Within scalar-relativistic Hartree-Fock, an isolated pair of neutral In and Te atoms (lowest electronic state found, relative to the separate atoms) (remark: not checked against measurements) is found to have a pair potential V(r) at r = 0.35 Å of 9397.2 eV, a pair potential V(r) at r = 0.4 Å of 6556.3 eV, a pair potential V(r) at r = 0.45 Å of 4772.2 eV, a pair potential V(r) at r = 0.5 Å of 3554.1 eV, a pair potential V(r) at r = 0.6 Å of 2023.4 eV and a pair potential V(r) at r = 0.7 Å of 1183.5 eV. gaseous Mn(OH)(CO)3 (name: tricarbonyl(hydroxo)manganese) was studied in r2SCAN-D4//ωB97X-D3(BJ) (remark: not checked against measurements; the double hybrid and the other functionals disagree), where its vertical IE equals 8.95 eV, its electron affinity (vertical) equals 1.09 eV, its EA (adiabatic) equals 1.73 eV and its VDE of the anion equals 2.18 eV. Within r2SCAN+rVV10, a Si atom (in C2H7Si; bonded to H and 2 C, and to O of the surface) of reacted SiHMe3 (split into C2H7Si (on Al and O) and CH3 (on Al)) on bare α-Al2O3(0001) (coverage 0.73 per nm²) (remark: other products may be lower) is found to have a d_Si-H of 1.57 Å, a d_Si-C of 1.86 Å, a Si(adsorbate)-O(surface) bond distance of 1.68 Å and a height along the surface normal, measured from the adsorbate-free slab's topmost heavy atom of 1.8 Å. Within PBE0-D3(BJ)//ωB97X-D3(BJ), the gas-phase dissociative electron attachment e⁻ + SiPhF2 → SiPhF + F⁻ (remark: not checked against measurements) is found to have a thermochemical onset at 0 K of 1.84 eV. Within r2SCAN meta-GGA, a B substitutional on O (B$_{O}$) in rhombohedral BaTiO$_{3}$ (remark: the spin is unsure) is found to have a no. of unpaired e⁻ (charge +5) of 0.0, a no. of unpaired e⁻ (charge -2) of 1, a no. of unpaired e⁻ (charge -3) of 0.0 and a local magnetic moment on the B atom in charge state -2, within its PAW sphere of 0.26 μB. Within r2SCAN with semicore states, an O atom (bonded to 1 In and 3 Zn at 1.97 to 2.12 Å) in amorphous In-Ga-Zn-O (In:Ga:Zn = 1:3:2) (quenched structure 1, no defects) (remark: such values missed their lab check; a learned potential made the glass) is found to have a ¹⁷O NMR quadrupolar coupling parameter C_Q of 1.44 MHz. tricarbonyl(2,3-dimethylbutadiene)ruthenium adsorbed on bare Mo(110) (undissociated, 0.89 molecules/nm²) was studied in r2SCAN+rVV10 (remark: at best metastable, as a reacted form is lower in r2SCAN+rVV10), where its deformation energy of the surface equals 0.81 eV, its energy cost of distorting the adsorbate from its free geometry to its adsorbed geometry equals 4.88 eV, its interaction term of the adsorption energy, with adsorbate and surface in their deformed geometries equals -11.30 eV and its non-local van der Waals contribution to the adsorption energy equals -1.09 eV. Within LAK on r2SCAN geometries, an H atom (neighbours Ga at 1.58 Å (which has 2 O); nearest O at 2.26 and 2.66 Å) at an O vacancy holding one H (charge 0; as H on metal; the missing O was bonded to 2 Ga; nearest metals Ga at 1.2 Å, Ga at 2.2 Å, Ga at 3.2 Å, Ga at 3.5 Å and Ga at 3.5 Å) in Ga$_{2}$O$_{3}$ in the amorphous phase (remark: not checked against measurements; a learned potential made the glass; this form is never the stable one in HSE06) is found to have an A$_{iso}$(¹H) of 295 MHz, an A$_{min}$(¹H) (hyperfine principal value of smallest magnitude) of 291 MHz, a ¹H hyperfine coupling tensor principal component (intermediate in magnitude) of 297 MHz and a principal hyperfine parameter A$_{ii}$ of ¹H (largest in magnitude) of 298 MHz. Within ωB97M-V/C-PCM//B3LYP-D4, the cleavage of the Al–O bond by aqueous OH⁻ in the AlF$_{2}$(H$_{2}$O)-OAl(OH)$_{2}$(H$_{2}$O) cluster model of Al$_{2}$O$_{3}$ (1 M etchant, +3 explicit H2O, hydrolytic cleavage) (remark: this method missed its lab check; includes the metal's uptake of water; the metal may hold too few waters; forms with a further bridge, which can be much lower, were left out) is found to have a G(reactant complex) − G(separated reactants) at 25 °C of -79.1 kJ/mol, a G(TS) − ΣG(isolated reactants) for Al–O bond cleavage at 25 °C of -69.8 kJ/mol and a Gibbs energy ΔG of the post-reactive complex relative to the reactants at infinite separation (25 °C) of -82.1 kJ/mol. Within r2SCAN meta-GGA, (111) cleavage with Be replacing Cu atoms at the fracture plane in Cu [Fm$\bar{3}$m] (4.52 Be atoms/nm² (1 per 4 primitive surface cells), charge-neutral supercell, cleaved between atomic layers 2.06 Å apart) is found to have an unrelaxed E$_{sep}$ (opening δ = 0.25 Å) of 0.293 J/m², an unrelaxed E$_{sep}$ (opening δ = 0.45 Å) of 0.729 J/m², an unrelaxed E$_{sep}$ (opening δ = 0.49 Å) of 0.822 J/m², an unrelaxed E$_{sep}$ (opening δ = 0.65 Å) of 1.187 J/m², an unrelaxed E$_{sep}$ (opening δ = 0.9 Å) of 1.696 J/m² and an unrelaxed E$_{sep}$ (opening δ = 1.4 Å) of 2.419 J/m². Interstitial F diffusion in Rh [Fm$\bar{3}$m] (HF and H$_{2}$ partial pressures of 1 bar each, dilute-solution approximation, compound formation neglected) was studied in RPBE + harmonic transition-state theory on rescaled r2SCAN geometries and vibrations (remark: not checked against measurements), where its common logarithm of the permeability coefficient in atoms per metre per second at 100 °C equals -67.2, its common logarithm of the permeability coefficient in atoms per metre per second at 400 °C equals -29.5 and its common logarithm of the permeability coefficient in atoms per metre per second at 800 °C equals -12.0. Within r2SCAN meta-GGA, S substituting for Mo at the metastable form of the coincidence interface of tetragonal MoSi2(110) with O-terminated α-quartz SiO2(0001) (one solute atom per 1.59 nm², matched at 9:7 surface cells, rotated by 19°, SiO2 strained by 4.4% and 4%) (remark: this method missed its lab check; an idealized interface, with no sites tried inside the SiO2; the partner has distorted; the clean interface may be only metastable; the host has moments that may be an artifact; the conductor would break within itself first; the fracture surfaces are metastable; the bare oxygen-rich face may have a lower form) is found to have a ΔW$_{sep}$ per solute atom (Rice-Wang), solute on the MoSi$_{2}$ fracture surface, negative for embrittlement of -0.17 eV and a solute-induced change in the work of separation per unit area, with the solute left on the MoSi$_{2}$ fracture surface of -0.02 J/m².